| Compound | Symmetry | Case | Theory | Remark | Result |
|---|---|---|---|---|---|
| Zn2PBr | #160 | +1% biaxial strain in the (0001) plane | PET-MAD-S 1.6+D3(BJ) (machine-learned potential) | - | mean atomic volume 23 Å^3/atom |
| Ga5P2AsSb2 | Cm | -3% uniaxial strain along [001] | PBEsol | doubtful: the gap is so narrow that the bands may be inverted | average electron effective mass 0.16 m_e |
| In3GaAs3Sb | Pmm2 | - | PBE | - | calculated VBM–CBM gap 0.0 eV |
| CoNi3Si2 | Pmc21 | - | PBEsol | - | E_f -0.6 eV/atom |
| Zr3VC4 | #221 | -2% biaxial strain in the (110) plane | PBEsol | - | mean atomic volume 11 Å^3/atom |
| PdNiAg2 | #47 | +0.8% biaxial strain in the (010) plane | PBEsol | - | maximum site-projected spin moment 0.427 μB; energy relative to the unstrained structure 0.456 meV per atom; average in-plane stress (σ_xx + σ_yy)/2 (tensile > 0) 0.707 GPa |
| SnSiO4 | #65 | +0.8% biaxial strain in the (001) plane | LDA | - | energy relative to the unstrained structure 1.669 meV per atom; average in-plane stress (σ_xx + σ_yy)/2 (tensile > 0) 3.295 GPa |
| In2NAs | #156 | - | LDA | - | mean density of states in a window of roughly ±0.2 eV centred on E_F 0.192 states/eV per atom; Fermi velocity averaged over the Fermi surface 3.647 10⁵ m/s |